Calculations on P_S in zincblende zinc sulfide with DD-RSH-CAM yield a distance from the P atom to its nearest neighbour, S (charge +2) of 2.12 Å, a displacement of the P atom from the lattice site (charge +2) of 0.92 Å, a distance from the P atom to its nearest neighbour, S (charge +1) of 2.20 Å, a displacement of the P atom from the lattice site (charge +1) of 0.61 Å, a distance from the P atom to its nearest neighbour, Zn (charge 0) of 2.31 Å and a displacement of the P atom from the lattice site (charge 0) of 0.08 Å.